Computed values

crystal & system & theory & remark & result \\
\hline
dissociation of adsorbed CH$_3$O into CH$_3$* and O* on Al-terminated ZrAl$_3$(110) (D0₂₃ structure) & - & harmonic transition-state theory on r²SCAN+rVV10//rev-vdW-DF2 & the same calculation in rev-vdW-DF2 missed its lab check on barriers & log10 of the forward rate constant in s⁻¹ at 200 °C 0.0; log10 of the forward rate constant in s⁻¹ at 300 °C 2.4; log10 of the forward rate constant in s⁻¹ at 400 °C 4.2; lg(k$_{rev}$/s⁻¹) at 300 °C, site-normalised, unit coverages -7.1 \\
reaction Al(CH2CHCH2)(N(CH3)2)2* → Al(CH2CHCH2)(N(CH3)2)* + N(CH3)2* on Al-terminated Ni2Al3(10-11) & - & harmonic transition-state theory on RPBE//rev-vdW-DF2 & - & log10 of the forward rate constant in s⁻¹ at 200 °C 6.9; log10 of the forward rate constant in s⁻¹ at 300 °C 8.0; log10 of the forward rate constant in s⁻¹ at 400 °C 8.8; lg(k$_{rev}$/s⁻¹) at 300 °C, site-normalised, unit coverages -1.1; common logarithm of the reaction probability per molecule striking the surface from the gas at 300 °C -1.6 \\
reaction MoBr$_4$* + SiI$_3$* → MoBr$_3$* + SiBrI$_3$* on tetragonal MoSi$_2$(110) with a mixed Mo/Si termination & - & harmonic transition-state theory on RPBE//rev-vdW-DF2 & - & log10 of the forward rate coefficient in s⁻¹ per surface site at 200 °C, for unit coverages of the reactants -0.5; log10 of the forward rate coefficient in s⁻¹ per surface site at 300 °C, for unit coverages of the reactants 1.8; log10 of the forward rate coefficient in s⁻¹ per surface site at 400 °C, for unit coverages of the reactants 3.5; lg(k$_{rev}$/s⁻¹) at 300 °C, site-normalised, unit coverages 9.4 \\
dissociation of SiBr$_3$N(CH$_3$)$_2$* into SiBr$_2$N(CH$_3$)$_2$* and Br* on the Si-terminated HfSi(210) surface (lattice parameters b < c < a) & - & harmonic transition-state theory on rev-vdW-DF2 & this method missed its lab check on barriers; the saddle is mainly another motion than the bond's breaking & log10 of the forward rate constant in s⁻¹ at 200 °C 9.8; log10 of the forward rate constant in s⁻¹ at 300 °C 10.1; log10 of the forward rate constant in s⁻¹ at 400 °C 10.2; common logarithm of the reaction probability per molecule striking the surface from the gas at 300 °C 0.0 \\
elementary reaction TiCl$_4$* → TiCl$_3$* + Cl* on the Si-terminated (111) surface of C54-phase TiSi$_2$ at a preadsorbed H coverage of 17.6 nm⁻² & A = 1.36 nm² & harmonic transition-state theory on rev-vdW-DF2 & this method missed its lab check on clean surfaces' barriers; the surface itself rearranges; the layer has a lower arrangement that the search missed; the barrier may be too high, as the path starts above the reactants' lowest state; the search may have missed a lower arrangement of the layer; may include a further rebuilding of the surface; may be too fast, as any rise to the separated fragments isn't counted & log10 of the forward rate constant in s⁻¹ at 200 °C 4.1; log10 of the forward rate constant in s⁻¹ at 300 °C 5.5; log10 of the forward rate constant in s⁻¹ at 400 °C 6.5 \\
the reaction (CH3)3CNH2* → CH3C(CH2)(CH3)NH2* + H* on Rh(111) precovered with 9.9 F per nm² & 1.01 nm² cell & harmonic transition-state theory on rev-vdW-DF2 & this method missed its lab check on clean surfaces' barriers; may be too fast, as any rise to the separated fragments isn't counted & log10 of the forward rate constant in s⁻¹ at 200 °C 8.1; log10 of the forward rate constant in s⁻¹ at 300 °C 8.9; log10 of the forward rate constant in s⁻¹ at 400 °C 9.4 \\
elementary step CHCHC* + * → CHC* + CH* on Si-terminated Mo$_5$Si$_3$(110) & - & harmonic transition-state theory on optB88-vdW//rev-vdW-DF2 & the same calculation in rev-vdW-DF2 missed its lab check on barriers & log10 of the forward rate constant in s⁻¹ at 200 °C 4.7; log10 of the forward rate constant in s⁻¹ at 300 °C 6.2; log10 of the forward rate constant in s⁻¹ at 400 °C 7.2; lg(k$_{rev}$/s⁻¹) at 300 °C, site-normalised, unit coverages 5.1 \\
elementary step AlH(CH$_3$)$_2$I* → AlH(CH$_3$)$_2$* + I* on the Al/Cu-terminated η2-CuAl(001) surface, with cell axes ordered b < c < a & - & harmonic transition-state theory on r²SCAN+rVV10//rev-vdW-DF2 & the same calculation in rev-vdW-DF2 missed its lab check on barriers & log10 of the forward rate constant in s⁻¹ at 200 °C 8.3; log10 of the forward rate constant in s⁻¹ at 300 °C 8.9; log10 of the forward rate constant in s⁻¹ at 400 °C 9.4; lg(k$_{rev}$/s⁻¹) at 300 °C, site-normalised, unit coverages 6.8 \\
reaction CoCp(CO)2* → Co(CO)2* + (Cp)* on Si-terminated CoSi2(111) precovered with 8.1 Cl per nm² & A = 1.49 nm² & harmonic transition-state theory on r²SCAN+rVV10//rev-vdW-DF2 & the same calculation in rev-vdW-DF2 missed its lab check on clean surfaces' barriers; the surface itself rearranges; a lower path may have been missed; only an estimate, as no saddle converged; may be too fast, as any rise to the separated fragments isn't counted; DFT didn't follow the whole path & log10 of the forward rate constant in s⁻¹ at 200 °C -8.3; log10 of the forward rate constant in s⁻¹ at 300 °C -4.5; log10 of the forward rate constant in s⁻¹ at 400 °C -1.8; log10 γ (reaction probability per gas-phase collision with the surface, no blocking by the layer, 300 °C) -16.9 \\
decomposition of surface-bound SiH(CH$_3$)$_3$ to surface-bound Si(CH$_3$)$_3$ and H on Ir(111) with 7.8 coadsorbed Cl atoms per nm² & A = 1.03 nm² & harmonic transition-state theory on RPBE//rev-vdW-DF2 & the search may have missed a lower arrangement of the layer; may be too fast, as any rise to the separated fragments isn't counted; the reactant is unbound in this method, so this means little & log10 of the forward rate constant in s⁻¹ at 200 °C -6.8; log10 of the forward rate constant in s⁻¹ at 300 °C -3.8; log10 of the forward rate constant in s⁻¹ at 400 °C -1.7 \\
O transfer from adsorbed cyclo[CH(O)CH$_2$CH$_2$CHCHCH$_2$CH$_2$CH] to the Pt(111) surface to form adsorbed cod & cod: 1,5-cyclooctadiene & harmonic transition-state theory on rev-vdW-DF2 & this method missed its lab check on barriers & log10 of the forward rate constant in s⁻¹ at 200 °C 2.5; log10 of the forward rate constant in s⁻¹ at 300 °C 4.4; log10 of the forward rate constant in s⁻¹ at 400 °C 5.8; lg(k$_{rev}$/s⁻¹) at 300 °C, site-normalised, unit coverages 2.0 \\
the reaction MoO2(acac)2* → MoO2(CH3C(O)CHC(CH2)O)(acac)* + H* on Mo(321) precovered with 9.0 NH per nm² & 1.67 nm² cell, acac: acetylacetonate & harmonic transition-state theory on optB88-vdW//rev-vdW-DF2 & the same calculation in rev-vdW-DF2 missed its lab check on clean surfaces' barriers; the layer rearranges into a higher form than its reference, and a lower one may exist; the search may have missed a lower arrangement of the layer; may be too fast, as any rise to the separated fragments isn't counted & log10 of the forward rate constant in s⁻¹ at 200 °C 9.2; log10 of the forward rate constant in s⁻¹ at 300 °C 9.9; log10 of the forward rate constant in s⁻¹ at 400 °C 10.5; log10 γ (reaction probability per gas-phase collision with the surface, no blocking by the layer, 300 °C) 0.0 \\
surface step Ta(N(CH$_3$)$_2$)4(NH$_3$)* → Ta(N(CH$_3$)$_2$)3(NH$_3$)* + N(CH$_3$)$_2$*, ε-TaN(10$\bar{1}$1), N termination & - & harmonic transition-state theory on r²SCAN+rVV10//rev-vdW-DF2 & the same calculation in rev-vdW-DF2 missed its lab check on barriers & log10 of the forward rate constant in s⁻¹ at 200 °C 10.0; log10 of the forward rate constant in s⁻¹ at 300 °C 10.7; log10 of the forward rate constant in s⁻¹ at 400 °C 11.2; lg(k$_{rev}$/s⁻¹) at 300 °C, site-normalised, unit coverages -10.5 \\
C$_2$H$_2$* → CHC* + H* on the Sc/Si-terminated ScSi(010) surface (lattice constants c < a < b) & - & harmonic transition-state theory on optB88-vdW//rev-vdW-DF2 & the same calculation in rev-vdW-DF2 missed its lab check on barriers & log10 of the forward rate constant in s⁻¹ at 200 °C 5.9; log10 of the forward rate constant in s⁻¹ at 300 °C 7.3; log10 of the forward rate constant in s⁻¹ at 400 °C 8.3; lg(k$_{rev}$/s⁻¹) at 300 °C, site-normalised, unit coverages 5.8; common logarithm of the reaction probability per molecule striking the surface from the gas at 300 °C 0.0 \\
the reaction Ti(N(CH3)2)2(NH3)(Cp)* → Ti(HN(CH3)2)(N(CH3)2)(NH2)(Cp)* on N/Ti-terminated TiN(100) & - & harmonic transition-state theory on r²SCAN+rVV10//rev-vdW-DF2 & the same calculation in rev-vdW-DF2 missed its lab check on barriers; only an estimate, as no saddle converged; further bonds break past the saddle & log10 of the forward rate constant in s⁻¹ at 200 °C 1.7; log10 of the forward rate constant in s⁻¹ at 300 °C 3.6; log10 of the forward rate constant in s⁻¹ at 400 °C 4.9; log10 k$_b$(300 °C) in s⁻¹, backward reaction 2.4 \\
the reaction NH2* → NH* + H* on Si-terminated tetragonal WSi2(112) precovered with 7.2 N per nm² & 1.24 nm² cell & harmonic transition-state theory on optB88-vdW//rev-vdW-DF2 & the same calculation in rev-vdW-DF2 missed its lab check on clean surfaces' barriers; the surface itself rearranges & log10 of the forward rate constant in s⁻¹ at 200 °C -3.0; log10 of the forward rate constant in s⁻¹ at 300 °C -0.3; log10 of the forward rate constant in s⁻¹ at 400 °C 1.5; lg(k$_{rev}$/s⁻¹) at 300 °C, site-normalised, unit coverages -1.8 \\